Calculated properties

At the HLE17 level, Ga4AlPN6 [R3, rhombohedral] shows an average electron effective mass of 0.53 m_0.
According to r²SCAN+D3(BJ), C6H12N2PdS4 [P-1] (remark: doubtful) has an average electron effective mass of 4.93 m_0.
According to LDA, Cs4Ca2Cl4IBr3 [Amm2] (+1% uniaxial strain along [010], other dimensions held) has an average electron effective mass of 0.35 m_0.
According to rVV10, C14H8N2 [P21] (at 3 GPa) (remark: doubtful: this method may have relaxed the cell to another structure than the given one) has an average electron effective mass of 2.08 m_0.
According to r²SCAN+D4, CsSrP [P4/nmm] has an average electron effective mass of 0.37 m_0.
At the PBEsol level, MgBe3Ge4P8 [C2] (-2.25% biaxial strain in the (001) plane, other dimensions held) (remark: doubtful) shows an average electron effective mass of 0.34 m_0.
At the PBEsol level, Li2NbVS4 [P-6m2, hexagonal] (remark: doubtful: the result may have an error that comes from the set-up or the analysis) shows an average electron effective mass of 0.85 m_0.
At the HSE06 level, CaIn2Se4 [P-42m] shows an average electron effective mass of 0.21 m_0.
At the LDA level, C10H6O6 [C2/c] (at 4.5 GPa) shows an average electron effective mass of 2.22 m_0.
According to r²SCAN+SOC, YS2 [P2_1/c, monoclinic] has an average electron effective mass of 0.37 m_0.
At the TASK level, LuAgSe2 [P-42_1m, tetragonal] shows an average electron effective mass of 0.48 m_0.
According to LDA, Ge2OF2 [P4_2/nmc, tetragonal] has an average electron effective mass of 1.15 m_0.
According to TASK, Au2CO3 [P2_1/m, monoclinic] has an average electron effective mass of 0.92 m_0.
According to r2SCAN, rhombohedral Al4C3 [R-3m, rhombohedral] (strained +2.25% in shear between [0001] and [11-20]) (remark: doubtful) has an average electron effective mass of 0.36 m_0.
According to EV93, In3Ga2P2As3 [Cm, monoclinic] has an average electron effective mass of 0.06 m_0.
According to PBEsol, La2SiO5 [C2/c, monoclinic] ((001) in-plane biaxial strain of +3%, no out-of-plane cell relaxation) has an average electron effective mass of 0.68 m_0.
At the HSE06+D3 level, C5H9Cl4Hg2NO2 [P1, triclinic] shows an average electron effective mass of 1.01 m_0.
According to r2SCAN, alpha-Bi2O3 (uniaxial strain ε = +2% along [100]) has an average electron effective mass of 0.86 m_0.
At the rSCAN level, LiCa2AgCl6 [R3, rhombohedral] ((0001) in-plane biaxial strain of +2%, no out-of-plane cell relaxation) shows an average electron effective mass of 0.53 m_0.
At the PBEsol level, CsNa2SbSe4 [I-42m, tetragonal] shows an average electron effective mass of 0.72 m_0.
At the r2SCAN level, Ba2Si3O8 [P2_1, monoclinic] (+0.75% (001) biaxial strain) shows an average electron effective mass of 0.47 m_0.
According to HSE06, Rb2GeBr2I2 [I4/mmm, tetragonal] has an average electron effective mass of 0.21 m_0.
At the rVV10 level, paraelectric thiourea (CH4N2S) (+2.4% strain along the [001] axis, no transverse cell relaxation) shows an average electron effective mass of 1.47 m_0.
At the rVV10 level, CCl3F3Si [C2/m, monoclinic] (uniaxial strain ε = +0.8% along [100]) shows an average electron effective mass of 1.97 m_0.